- LaSCl (lanthanum sulfide chloride) in No. 129: r²SCAN mass per unit volume 4.151 g cm⁻³, avg. NN distance rNN 2.828 Å, unit cell dimension a 4.839 Å, c 7.052 Å, avg. NN distance at the S site (4 neighbors) 2.823 Å; vs lab value: LaSCl (orthorhombic, α-CeSI type, Pbca): density = 4.16 g/cm³ (X-ray density, X-ray powder diffraction)